Simulation summary

| Crystal | Symmetry | Method | Remark | Hole effective mass (harmonic mean over directions) [m0] |
|---|---|---|---|---|
| ordered Cs0.5Na0.5TaO3 | Amm2 | DFT-LDA | doubtful | 1.703 |